When Pd(001) on NaCl(110) (rock salt structure) is calculated with r²SCAN+rVV10, the separation between the metal and substrate slabs is 2.31 Å.